{"compound": "trigonal hafnium tin selenide (HfSnSe₄)", "space_group": "P-3m1", "method": "PET-OMAD-S+D3(BJ) (machine-learned potential)", "lowest optical phonon at the zone centre (negative if imaginary) [cm⁻¹]": 29.87}